DFT results

Ga1 In1 O4 Zn1 (space group No. 10), Os_{Ga} defect, cation-ordered structure, total magnetic moment 2 μB for q = +3 and 1 μB for q = +2 by HSE06 + one-dimensional multiphonon theory (remark: the carrier changes its orbital on the way; from an extrapolated curve; other routes probably dominate; such values missed their lab check badly, and real capture can be far faster) -> direct nonradiative multiphonon electron capture cross section at room temperature, initial charge state +3 6.3e-18 cm², direct nonradiative multiphonon electron capture cross section at T = 150 K, initial charge state +3 2.2e-18 cm², direct nonradiative multiphonon electron capture cross section at T = 450 K, initial charge state +3 1.7e-17 cm², nonradiative electron capture coefficient at room temperature, direct multiphonon emission, for a center initially in charge state +3 1.5e-10 cm³/s, activation energy of the electron capture cross-section near 300 K, charge state +3 0.06 eV
tetragonal (P42/nmc) ZrO2 with Y on 6.25% of the cation sites, Ce on 3.12% of the cation sites and compensating vacancies on 1.56% of the O sites, stress-free, one quasi-random Zr29Y2CeO63 cell by DFT (LDA) -> shortest pseudocubic lattice parameter 5.060 angstrom, intermediate edge length of the pseudocubic cell 5.070 angstrom, max(apc, bpc, cpc) 5.098 angstrom
Ti diffusion in bulk hcp Ru by DFT-PBEsol (remark: the same calculation in r2SCAN missed its lab check) -> energy of substitutional Ti above the most favourable Ti configuration there 0.00 eV, excess energy of the Ti_Ru–V_Ru defect complex over the most favorable Ti state there 2.97 eV
gaseous Si(CH3)3(OCHO) by ωB97X-D3(BJ) -> electric dipole magnitude 2.05 D
Cu (space group No. 225), cleavage through a sheet of Os on Cu sites in the (111) plane, 1 Os per 4 primitive in-plane unit cells (planar density 4.52 × 10¹⁴ cm⁻²), electrically neutral cell, fracture plane between layers initially 2.06 Å apart by r2SCAN+rVV10 on r2SCAN geometries (remark: not checked against measurements) -> Griffith work of fracture after relaxation (both fracture surfaces together) 4.12 J/m2
gaseous VI2, name: vanadium diiodide by ωB97X-D3(BJ) -> E_ZPE 0.036 eV
Al(CH₂CHCH₂)(C₂H₅)/RhAl(110) with mixed Al/Rh termination by r2SCAN+rVV10//rev-vdW-DF2 (remark: the same calculation in rev-vdW-DF2 missed its lab check; a bond is so stretched that an adsorbate may be little more than its pieces) -> formation energy w.r.t. Al(s) + CH₄(g) + H₂(g) 2.57 eV
amorphous In-Ga oxide (In:Ga = 1:5), Ga atom (bonded to 5 O; to 4 O without the defect; 3.89 Å from the defect) at an O vacancy holding one H (charge -1; as H on metal; the missing O was bonded to 3 Ga; nearest metals Ga at 2.1 Å, Ga at 2.2 Å, Ga at 2.3 Å, Ga at 3.1 Å and Ga at 3.7 Å) by DFT (r2SCAN) (remark: such values missed their lab check; a learned potential made the glass; metals trap two of the electrons, and in HSE06 such forms are almost never as stable as charge +1; includes a lasting rearrangement of the glass) -> C_Q (e²qQ/h) of ⁷¹Ga 23.9 MHz, ηQ 0.39
pristine Mo(110), reaction thiophene → C4H4S* (with its ring open), lateral cell area: 1.12 nm² by rev-vdW-DF2//r2SCAN+rVV10 (remark: not checked against measurements) -> reaction energy to the adsorbed products, relative to the separated reactants -4.08 eV
gas-phase dissociative electron attachment e⁻ + PCl2(NEtMe) → PCl2⁻ + NEtMe by r2SCAN-D4//ωB97X-D3(BJ) (remark: not checked against measurements) -> reaction threshold energy from thermochemistry at 0 K 1.35 eV
clean TiN(100) surface after uptake of 11.2 O atoms/nm², removal of one surface atom as TiO2(g), lateral cell area of 0.71 nm² by r2SCAN+rVV10 (remark: not checked against measurements; a rebuilt layer, which a real surface needn't reach; an upper bound; the slab may be too thin) -> lowest removal energy found among the sites, with any ligands supplied by the surface 9.35 eV
B_Ru substitutional defect in amorphous Ru₅₀Ta₅₀, sample mean, one value per site by PBEsol on r2SCAN geometries (remark: the same calculation in r2SCAN missed its lab check; a learned potential made the glass; some hops differ from the host atom's; only 2 sites gave a value; sites were chosen for an easy hop of the host's atom) -> ΔEa vs Ru self-diffusion, vacancy hop (barrier difference − binding) 0.39 eV
amorphous Ga-Zn oxide (Ga:Zn = 1:2), Zn atom (neighbours O at 1.96, 1.99, 1.99 and 2.00 Å; nearest metal Zn at 2.72 Å; 4.19 Å from the defect) at an O vacancy holding one H (charge 0; as H on metal; the missing O was bonded to 1 Ga and 3 Zn; nearest metals Zn at 1.7 Å, Zn at 1.9 Å, Zn at 2.3 Å, Ga at 2.7 Å and Zn at 3.3 Å) by HSE06 on r2SCAN geometries (remark: a learned potential made the glass; this form is never the stable one in HSE06) -> atomic s spin population ρs in the PAW sphere 0.005 electrons, p-orbital spin population in the atom's PAW sphere 0.004 electrons, d contribution to the atomic spin moment inside the PAW sphere 0.001 electrons
free pair of neutral nitrogen and bromine atoms, spin-polarized (unrestricted), lowest state found by scalar-relativistic r2SCAN -> mean-square total spin ⟨S²⟩ at a distance of 0.4 Å 6.00, mean-square total spin ⟨S²⟩ at a distance of 0.45 Å 2.00, mean-square total spin ⟨S²⟩ at a distance of 0.5 Å 0.00, mean-square total spin ⟨S²⟩ at a distance of 0.6 Å 2.00, mean-square total spin ⟨S²⟩ at a distance of 0.7 Å 2.01, mean-square total spin ⟨S²⟩ at a distance of 0.8 Å 2.01
an α-In2Se3-type monolayer of Ga2S3, relaxed from a polar start, fourfold metal below and sixfold above by DFT (LDA) (remark: not checked against measurements) -> E_VBM − E_vac (top side) -6.926 eV, E_CBM − E_vac (top side) -5.239 eV
HfCl4 adsorbed on bare anatase TiO2(101), coverage 0.86 per nm², intact by r2SCAN+rVV10 -> Bader charge on the adsorbate (net, positive for electron loss) 0.07 e, vacuum level shift ΔE_vac due to adsorption 0.94 eV
Si₃N₄ (amorphous), one He atom, at the migration bottleneck of one glass model, inside a ring with 4 Si and 4 N members, centred 1.75 Å from the nearest atom before gas insertion, tightest contact 1.98 Å from guest He to host N by rev-vdW-DF2 on r2SCAN+rVV10 geometries (remark: not checked against measurements; a learned potential made the glass) -> permeation energy barrier ΔE_perm (top of the easiest pathway through the glass, with the free gas as zero) 2.22 eV, ETS − E_min for diffusion (TS: highest point of the easiest path through the glass, min: lowest-energy site) 2.12 eV
sellaite (MgF₂), Y_{Mg} defect by hybrid DFT (HSE06) (remark: this method missed its lab check on levels) -> E_ZPL (hole capture, initial charge 0) 8.75 eV, Franck-Condon shift dFC for capture of a hole by a center of charge 0 1.47 eV, mean phonon energy of the q → q + 1 hole-capture transition with q = 0 58 meV, lower limit of the Huang-Rhys parameter for hole capture at q = 0 25.6, classical energy barrier for hole capture by multiphonon emission at charge 0 9.00 eV, luminescence band maximum for radiative capture of a hole by the defect with charge 0 7.28 eV
gaseous ZrCl(NH2)⁺, doublet, cation of: amidochlorozirconium by ωB97X-D3(BJ) -> Hirshfeld charge on Zr 1.07 e, Hirshfeld charge on Cl -0.07 e, Hirshfeld fragment charge of the amide (NH2) ligand 0.00 e, Hirshfeld spin population on the Zr atom 0.98, Hirshfeld spin population on the Cl atom 0.02, spin population of the amido fragment from Hirshfeld analysis 0.00
theta-Al₂O₃, N_{O} defect, charge +2, spin 1/2, on the O site with 3 Al at a mean 1.83 Å, about C1 symmetry, nucleus: Al with 5 O at 1.85 to 2.01 Å and 1 N at 2.08 Å, 2.08 Å from the atom with the most spin by DD-PBE0 on HSE06 geometries (remark: the isotropic part lacks core polarization) -> ²⁷Al Fermi contact coupling A_iso -14.7 MHz, b(²⁷Al) = (A∥ − A_iso)/2 1.27 MHz
O dangling bond (backed by one Si) with added H near the interface of SiO2 on Si(111), depth in a-SiO₂ = 4.2 Å, relative to interface 1 by hybrid DFT (HSE06) (remark: one site in one model; the defect moves or rebonds away from this site; a lower structure may be missing; this method missed its lab check) -> energy of passivation with H₂ molecules as the source or sink of atoms (EF midway between the Si VBM and CBM, negative if exothermic) -0.81 eV
P21/c monoclinic phase of Hf₀.₅Zr₀.₅O₂ with Ti dopants occupying 25% of cation sites, fully relaxed Hf₁₂Zr₁₂Ti₈O₆₄ supercell, one special quasi-random structure by hybrid DFT (HSE06) (remark: not checked against measurements) -> theoretical E_gap (counting any defect levels) 4.50 eV
amorphous phase of In-Ga-Zn-O with 4:1:1 cation stoichiometry, In atom (with a share of the trapped electrons; neighbours O at 2.18, 2.21, 2.27 and 2.55 Å; nearest metal In at 2.73 Å; 3.71 Å from the defect) at an O vacancy holding one H (charge -1; as H on metal; the missing O was bonded to 3 In and 1 Zn; nearest metals Zn at 1.6 Å, In at 2.1 Å, In at 2.2 Å, In at 3.6 Å and In at 3.7 Å) by LAK ΔSCF on r2SCAN geometries (remark: not checked against measurements; a learned potential made the glass; it may ionize in a larger cell; metals trap two of the electrons, and in HSE06 such forms are almost never as stable as charge +1; includes a lasting rearrangement of the glass; without the cell's charged background, about 0.2 eV higher per unit of positive charge) -> In 3d core-level shift (CLS) from the mean In binding energy in the pristine film -0.14 eV
polar orthorhombic (Pca21) HfO₂ with Ce on 6.25% of the cation sites, (001) layer under equibiaxial strain of -3%, one Hf₃₀Ce₂O₆₄ special quasi-random cell, domain-wall-free switching through Pbcm with oxygen displaced across the cation layers by r2SCAN+rVV10 (remark: not checked against measurements) -> ferroelectric switching barrier 118.9 meV per formula unit, E_reversed − E_initial (dopants fixed in place) -0.2 meV per formula unit, Ps = ΔP/2 along the c axis 68.2 μC/cm²